{"formula": "OH-terminated amorphous Al2O3 (7.2 OH nm⁻²)", "case": "bis(acetylacetonato)dioxomolybdenum adsorbed on a full inhibitor layer of acetylacetone (enol) (bound by Hacac + OH* → C5H7O2* + H2O; 3.6 per nm²), 1.11 nm² of surface per supercell", "xc": "transition-state theory on optB88-vdW//r²SCAN+rVV10", "remark": "not checked against measurements; crowded by its periodic images; one patch of a glass that a learned potential made; the slab has a lower form; with estimated vibrations", "Arrhenius Ea for molecular desorption at 250 °C [eV]": 0.94, "150 °C rate constant for desorption as the intact molecule, as log10(k/s⁻¹)": 7.4, "250 °C rate constant for desorption as the intact molecule, as log10(k/s⁻¹)": 9.5, "350 °C rate constant for desorption as the intact molecule, as log10(k/s⁻¹)": 11.0}
{"formula": "bare Ru(0001)", "case": "(1-ethyl-1,4-cyclohexadiene)(ethylbenzene)ruthenium adsorbed on a full inhibitor layer of (dimethylamino)trimethylsilane (bound by SiMe3(NMe2) → SiC5H14N* + ½ H2; 1.9 per nm²), 1.57 nm² cell, gas at 10 Pa", "xc": "transition-state theory on r²SCAN+rVV10", "remark": "not checked against measurements; with estimated vibrations", "log10(equilibrium coverage) of the molecularly adsorbed species at 250 °C, as a fraction of sites and with reactions neglected": -8.6}
{"formula": "clean WC(0001) (W-terminated)", "case": "reaction MoO2Cl2 → MoO2Cl* + Cl* at a full inhibitor layer of (dimethylamino)trimethylsilane (bound by SiMe3(NMe2) → SiC4H12N* + CH3*; 1.1 per nm²), surface cell area 0.88 nm², p = 10 Pa", "xc": "transition-state theory on r²SCAN+rVV10", "remark": "not checked against measurements; an upper limit; with estimated vibrations", "log10 of the reaction probability at 400 °C": 0.0}
{"formula": "amorphous MoO3 with 4.1 OH/nm² (model of the native oxide on Mo)", "case": "reaction O-H* + MoO2Cl2 → O-MoO2Cl* + HCl at a full inhibitor layer of ethanol (bound by EtOH + OH* → C2H5O* + H2O; 3.4 per nm²), surface cell area 1.46 nm², p = 10 Pa", "xc": "transition-state theory on rev-vdW-DF2//r²SCAN+rVV10", "remark": "not checked against measurements; from a constrained structure, not a true saddle; one patch of a glass that a learned potential made; the separated products may be too high; with estimated vibrations", "log10 of the net turnover frequency in s⁻¹ at 250 °C, neglecting competing reactions": -3.3, "log10 of the net turnover frequency in s⁻¹ at 400 °C, neglecting competing reactions": -2.8, "log10 of the net turnover frequency in s⁻¹ at 550 °C, neglecting competing reactions": -2.4}
{"formula": "chlorinated monoclinic HfO2(-111), with 2.3 terminal Cl and 6.9 bridging Cl per nm²", "case": "reaction Mo(CO)6 → Mo(CO)5* + CO, 1.31 nm² cell", "xc": "ωB97M-V//r²SCAN+rVV10", "remark": "r2SCAN+rVV10 missed its lab check on barriers; includes the strain of a crowded layer", "barrier height measured from the adsorbed state [eV]": 1.38, "transition-state energy relative to the separated reactants [eV]": 0.84}
{"formula": "clean C54-TiSi2(001)", "case": "reaction C5H7O2* + H2O → Hacac + OH* at a full inhibitor layer of acetylacetone (enol) (bound by Hacac → C5H7O2* + H*; 2.6 per nm²), 1.57 nm² of surface per supercell", "xc": "r²SCAN+rVV10", "remark": "the slab has a lower form", "dTS(H–O) of the bond formed in the reaction [Å]": 0.98, "O–H separation at the saddle point for the bond that breaks [Å]": 1.90, "O-Ti interatomic distance at the TS geometry (shorter of two bonds broken in the reaction) [Å]": 2.02, "oxygen–titanium distance in the transition state for the longer of the two such bonds broken in the reaction [Å]": 4.20, "lower bound on the imaginary frequency along the reaction coordinate at the transition state [cm⁻¹]": 126, "zero-point energy correction to the transition-state energy relative to the separated reactants [eV]": 0.05}
{"formula": "bare W(110) surface", "case": "reaction Mo(CO)6 → Mo(CO)5* + CO* at a full inhibitor layer of 1-octanethiol (bound by OctSH → C8H17S* + ½ H2; 6.1 per nm²), surface cell area 1.48 nm², p = 10 Pa", "xc": "transition-state theory on rev-vdW-DF2//r²SCAN+rVV10", "remark": "not checked against measurements; from a constrained structure, not a true saddle; the final products' energy is unknown; the inhibitors move aside, over an unknown barrier; the top may be a constrained point on the way into the layer; with estimated vibrations", "log10 of the net turnover frequency in s⁻¹ at 150 °C, neglecting competing reactions": -64.0, "log10 of the net turnover frequency in s⁻¹ at 250 °C, neglecting competing reactions": -52.3, "log10 of the net turnover frequency in s⁻¹ at 350 °C, neglecting competing reactions": -44.3}
{"formula": "Si0.5Ge0.5(100) surface in which each Si–Ge dimer has OH on Si and H on Ge, with the OH alternating between the two sides of the row", "case": "inhibitor layer of butanethiol (bound by BuSH → C4H9S* + H*, opening a bond of the surface), 1.22 nm² of surface per supercell", "xc": "rev-vdW-DF2//r²SCAN+rVV10", "remark": "r2SCAN+rVV10 missed its lab check on layers' densities and losses; one more molecule would fit; this layer may not form", "θ_sat, until sites run out or further molecules gain over 0.5 eV less than the first [molecules per nm²]": 1.6}
{"formula": "OH-terminated amorphous SiO2 (4.1 OH nm⁻²)", "case": "reaction [C4H12NSi]* + Mo(PhEt)2 → [C4H12NSi]Mo(PhEt)* + PhEt (Mo(PhEt)2 = bis(ethylbenzene)molybdenum) at a full inhibitor layer of bis(dimethylamino)dimethylsilane (bound by SiMe2(NMe2)2 + H* → SiC4H12N* + C2H7N; 2.1 per nm²), surface cell area 1.45 nm², p = 10 Pa", "xc": "transition-state theory on r²SCAN+rVV10", "remark": "not checked against measurements; from a constrained structure, not a true saddle; one patch of a glass that a learned potential made; the slab has a lower form; with estimated vibrations", "log10 of the net turnover frequency in s⁻¹ at 250 °C, neglecting competing reactions": -14.4}
{"formula": "bare Cu(111) surface", "case": "reaction Ru(EtCp)(dmpd) → Ru(dmpd)* + EtCp* (Ru(EtCp)(dmpd) = (2,4-dimethylpentadienyl)(ethylcyclopentadienyl)ruthenium) at a full inhibitor layer of butanethiol (bound by BuSH → C4H9S* + ½ H2; 6.1 per nm²), less one molecule per cell,, 1.48 nm² of surface per supercell", "xc": "rev-vdW-DF2//r²SCAN+rVV10", "remark": "not checked against measurements; a surface atom is drawn up, over an unknown barrier; from a constrained structure, not a true saddle; its electronic state is in doubt", "transition-state energy relative to the separated reactants [eV]": 3.82, "barrier height measured from the adsorbed state [eV]": 4.36, "TS energy on the inhibited surface relative to that on the uninhibited surface, each at its best site [eV]": 3.32}
{"formula": "(2×1)-reconstructed Si(100) with each dimer capped by one NH2 and one H (NH2 groups all on the same side of the row)", "case": "reaction MoOCl4 → MoCl4* + O*, surface cell area 1.18 nm², p = 10 Pa", "xc": "transition-state theory on rev-vdW-DF2//r²SCAN+rVV10", "remark": "this method missed its lab check on sticking probabilities; an electron probably moves on adsorption; with estimated vibrations", "log10 of the net turnover frequency in s⁻¹ at 150 °C, neglecting competing reactions": 2.6, "log10 of the net turnover frequency in s⁻¹ at 250 °C, neglecting competing reactions": 3.4, "log10 of the net turnover frequency in s⁻¹ at 350 °C, neglecting competing reactions": 3.0, "log10 of the net turnover frequency in s⁻¹ at 450 °C, neglecting competing reactions": 2.7}
{"formula": "bare Mo(110)", "case": "reaction Al(iBu)3 → C12H26Al* + H* (by C-H scission; Al(iBu)3 = triisobutylaluminium) at a full inhibitor layer of butanethiol (bound by BuSH → C4H9S* + ½ H2; 5.9 per nm²), less one molecule per cell,, 1.54 nm² cell", "xc": "r²SCAN+rVV10", "remark": "not checked against measurements; an unconfirmed saddle", "transition-state energy relative to the separated reactants [eV]": 0.73, "barrier height measured from the adsorbed state [eV]": 1.38, "TS energy on the inhibited surface relative to that on the uninhibited surface, each at its best site [eV]": 3.29}
{"formula": "a-WO3 with 4.1 OH/nm² (W native oxide model)", "case": "reaction C4H10O3P* + H2 → BuPO3H2 + H* at a full inhibitor layer of butylphosphonic acid (bound by BuPO3H2 + OH* → PC4H10O3* + H2O; 1.4 per nm²), 1.46 nm² of surface per supercell", "xc": "rev-vdW-DF2//r²SCAN+rVV10", "remark": "r2SCAN+rVV10 missed its lab check on layers' densities and losses; one patch of a glass that a learned potential made; other bonds change too", "reaction energy from the separated reactants to the separated products [eV]": 2.35, "E_des of the gaseous product [eV]": 1.04}
{"formula": "clean TiN(100)", "case": "reaction [C4H9S]* + InMe3 → Me* + [C4H9S]InMe2 (InMe3 = trimethylindium) at a full inhibitor layer of butanethiol (bound by BuSH → C4H9S* + ½ H2; 5.6 per nm²), less one molecule per cell,, 1.78 nm² of surface per supercell", "xc": "r²SCAN+rVV10", "remark": "not checked against measurements; in the adsorbed product the ligand only bridges to the surface; the reference layer relaxed to a lower form", "energy change of reaction from isolated reactants to adsorbed products [eV]": -0.24}
{"formula": "OH-terminated wz-CoO(0001), 5.7 bridge-bonded OH per nm², a model for cobalt's native oxide", "case": "reaction MoO2Cl2 → MoO2Cl2* (between the inhibitors) at a full inhibitor layer of 3-hexyne (bound by hexyne + H* → C6H11*; 2.8 per nm²), less one molecule per cell,, 1.40 nm² of surface per supercell", "xc": "r²SCAN+rVV10", "remark": "not checked against measurements; a surface atom is drawn up, over an unknown barrier; the reference layer relaxed to a lower form", "energy change of reaction from isolated reactants to adsorbed products [eV]": -2.20}
{"formula": "bare Pt(111) surface", "case": "reaction C5H14NSi* → CH2* + C4H12NSi* at a full inhibitor layer of (dimethylamino)trimethylsilane (bound by SiMe3(NMe2) → SiC5H14N* + ½ H2; 1.8 per nm²), 1.67 nm² of surface per supercell", "xc": "r²SCAN+rVV10", "remark": "this method missed its lab check on layers' densities and losses", "activation energy (E_act) [eV]": 0.72}